DFT results

| Crystal | Case | Method | Remark | Mean H-F ICOHP (added H bonded to 1 F) [eV] | Mean H-F bond order ICOBI (added H bonded to 1 F) |
|---|---|---|---|---|---|
| initially pristine α-MoO3(010) with HF adsorbed at 3.1 nm⁻² | 1.29 nm² cell | r2SCAN+rVV10 | from a provisional projection; the slab may be too thin | -8.94 | 0.61 |